Computed values

Task: estimate the a collision-limit estimate on PBE0-D3(BJ) result for the gas-phase reaction MgCl(NEt2) → MgCl + NEt2 (remark: not checked against measurements).
Answer: log10 of an upper bound on the high-pressure rate constant in s⁻¹ (200 °C) -12.0, log10 of an upper bound on the high-pressure rate constant in s⁻¹ (300 °C) -6.7 and log10 of an upper bound on the high-pressure rate constant in s⁻¹ (400 °C) -3.0

Q: What does a collision-limit estimate on ωB97M-V//PBE0-D3(BJ) give for the gas-phase reaction InBr3(NCMe) → InBr3 + MeCN (NCMe: acetonitrile) (remark: not checked against measurements)?
A: The log10 of an upper bound on the high-pressure rate constant in s⁻¹ (200 °C) is 8.1, the log10 of an upper bound on the high-pressure rate constant in s⁻¹ (300 °C) is 9.7 and the log10 of an upper bound on the high-pressure rate constant in s⁻¹ (400 °C) is 10.8.